[MACE-MPA-0 (machine-learned potential)] Ag5Sn (No. 155): shear modulus (Hill average) = 19.02 GPa, Young's modulus (Hill average) = 51.94 GPa, elastic constant C11 = 91.36 GPa, elastic constant C12 = 59.21 GPa, elastic constant C13 = 45.00 GPa, elastic constant C33 = 98.71 GPa
[SevenNet-l3i5 (machine-learned potential)] MgCeCo2P2 (No. 164): shear modulus (Hill average) = 53.58 GPa, Young's modulus (Hill average) = 141.5 GPa, elastic constant C11 = 223.1 GPa, elastic constant C12 = 104.4 GPa, elastic constant C13 = 88.99 GPa, elastic constant C33 = 181.6 GPa